HISS predicts that H in an interstitial position paired with a C vacancy (H_i–V_C) in 4H-carborundum (C(k) site, total magnetization 1 μ_B (q = 0) and 0 μ_B (q = -1)) has a mass-weighted atomic displacement between the relaxed 0 and -1 charge states of 2.21 amu^½ Å and a largest atom displacement on changing charge state, 0/-1 of 0.29 Å.